Simulation summary

Calculations on HCl* dissociation to Cl* + H* on Cl-precovered (5.2 nm⁻²) Si-terminated TaSi2(10-12) (simulation cell of 1.53 nm² in the surface plane) with rev-vdW-DF2 yield a Cl-H separation at the saddle point for the dissociating bond of 1.52 Å, an imaginary frequency of the transition state (magnitude, rigid slab) of 600 cm⁻¹, a net atomic Bader charges summed over the adsorbate in the transition state of -0.27 e and a zero-point energy correction to the forward activation energy of -0.11 eV.

With r2SCAN on r2SCAN+rVV10 geometries, we obtain for a C atom (in C3H9Si; bonded to 3 H and Si; one of 3 alike) of reacted SiMe3Cl (split into C3H9Si (on F) and Cl (on Al)) on AlN(0001) with 75% F coverage relative to the top-layer Al sites (adsorption density 1.00 nm⁻²) (remark: the slab has an unscreened polarization field; other products may be lower) a ground-state Bader charge of C of -0.86 e, a Bader charge of C with the core hole (hole charge included) of -1.44 e, a Bader electron gain ΔN of the adsorbate in response to core ionization (overestimates the transferred charge) of 0.08 and a max–min spread in initial-state C 1s chemical shifts among like atoms of 0.29 eV.

With r2SCAN+rVV10, we obtain for the band of the Si-O stretch of OH bonded to Si (mixed with the bend of OH bonded to Si; motion of the slab's own bonds; the lower in wavenumber of 2 such; 3 modes per cell) at the reacting site before the step O-H* + HfCl4 → O-HfCl3* + HCl on Si0.5Ge0.5(100), with OH on each dimer's Si and H on its Ge, on alternate sides of the row (1.2 nm² cell) (remark: not checked against measurements; one random arrangement of the alloy) an absolute IR intensity A per cell (E-field perpendicular to the surface) of 240 km/mol.

Calculations on the hydrolytic cleavage in water of the silicon–chlorine bond on a halogen-etched silicon surface modeled as a Si(SiH3)3–Cl cluster (no further explicit solvent waters, etchant at 1 M, direct pathway, no adduct) with DLPNO-CCSD(T)/CBS//B3LYP-D4 plus ωB97M-V/SMD solvation (remark: this method missed its lab check) yield a ΔG of the reactant complex vs. separated reactants (25 °C) of 18.0 kJ/mol, a G(TS) − G(separated reactants) at 25 °C for forming Si-O, breaking Si-Cl and transferring H of 114.4 kJ/mol and a ΔG_PC relative to isolated reactants (T = 25 °C) of 38.0 kJ/mol.

Calculations on the S_Si-N_i complex in diamond cubic elemental silicon (charge 0, spin 1/2, about Cs symmetry, nucleus: N with 3 Si at 1.71 to 1.77 Å, part of the defect, 5.34 Å from the atom with the most spin) with PBEsol on HSE06 geometries (remark: the cell is far too small for this state) yield an isotropic hyperfine parameter A_iso of ¹⁴N of 0.65 MHz, an axial part b of the ¹⁴N hyperfine interaction (A∥ = a_iso + 2b) of 0.20 MHz, a ¹⁴N nuclear quadrupole coupling constant of -1.49 MHz and a N↑ − N↓ in the atom's Voronoi cell of 0.004 electrons.

Calculations on the reaction Ni(dmap)* → Ni(CH3N(CH3)CH2C(CH3)O)* + H* on Al-terminated Ni2Al3(10-11) (dmap: 1-dimethylamino-2-propoxide) with harmonic transition-state theory on RPBE//rev-vdW-DF2 yield a log10 of the rate constant of the forward reaction in s⁻¹ at 200 °C of -1.5, a log10 of the rate constant of the forward reaction in s⁻¹ at 300 °C of 1.1, a log10 of the rate constant of the forward reaction in s⁻¹ at 400 °C of 3.0 and a log10(k_rev/s⁻¹) at 300 °C, per site at unit coverages of 4.5.

Calculations on the reaction O-AlMeCl* + NH3 → O-AlMe(NH2)* + HCl (co-reactant's ligand exchange; following O-H* + AlMe2Cl → O-AlMeCl* + CH4; the grafted Al is bonded to one O and one OH of the surface) on α-cristobalite SiO2(101) surface with 4.9 single silanol groups/nm² (periodic cell with a 1.63 nm² cross section) with r2SCAN+rVV10 (remark: not checked against measurements; includes a rearrangement of the surface) yield a reactant adsorption energy (negative if bound) of -1.27 eV.

Calculations on one impact of a neutral 35 eV Ar atom on monolayer of WSe2 (incident along the normal, aimed at a point 0.1 Å from the middle of the widest gap between the top atoms, on a line that passes 1.81 Å from Se at the top and 1.94 Å from Se at the top, slab at 0 K, depths below the host's highest atom, negative above it) with r2SCAN molecular dynamics (remark: one trajectory, not a mean) yield a projectile's kinetic energy 28.4 fs into the simulation of 14.53 eV, a projectile's kinetic energy 36.9 fs into the simulation of 10.38 eV, a projectile's kinetic energy 83.9 fs into the simulation of 0.09 eV, a projectile's kinetic energy 186 fs into the simulation of 4.21 eV, a projectile's kinetic energy 237.3 fs into the simulation of 9.24 eV and a projectile's kinetic energy 265.1 fs into the simulation of 10.48 eV.

Calculations on an O atom (neighbours Ga at 1.88 Å (which has 4 O), Ga at 1.99 Å (4 O), Zn at 2.11 Å (4 O), Ga at 2.12 Å (4 O); 3.59 Å from the defect) at interstitial H (charge -1; as H on metal; nearest metals Ga at 1.6 Å, In at 2.1 Å, Zn at 2.9 Å, Zn at 3.4 Å and Zn at 3.4 Å) in amorphous In-Ga-Zn oxide (In:Ga:Zn = 1:2:1) with r²SCAN (remark: such values missed their lab check; a learned potential made the glass; usually not the lowest form at this charge; includes a lasting rearrangement of the glass) yield a ¹⁷O quadrupolar coupling constant C_Q of 2.61 MHz and an EFG asymmetry parameter η of 0.60.

Calculations on the band of the antisymmetric Mo-O stretch of O bonded to two Hf and Mo (mixed with the symmetric Hf-O stretch of O bonded to two Hf and Mo; the lower in wavenumber of 2 such; one mode per cell) at the reacting site after the step O-H* + O-MoO2Cl* → (O)2MoO2* + HCl (earlier: MoO2Cl2 binds at O-H and loses Cl as HCl) on hydroxylated (001) surface of monoclinic HfO2 with 7.6 bridging OH groups per nm² (lateral cell size 1.1 nm²) with rev-vdW-DF2 (remark: the product may have lower forms) yield a mean bond distance of the stretching bonds of 1.987 Å.

Calculations on the electron-induced heterolysis Nb(NH2)5 → Nb(NH2)4⁺ + NH2⁻ in the gas phase with CCSD(T)//ωB97X-D3(BJ) (remark: not checked against measurements) yield an E_th (thermochemical, 0 K) of 7.78 eV.

Calculations on the point defect La_Hf in hafnium(IV) carbide (HfC) (Fm-3m, cubic) with PBEsol on r2SCAN geometries (remark: not checked against measurements) yield a La impurity formation energy, referenced to bulk La and bulk Hf of 5.08 eV.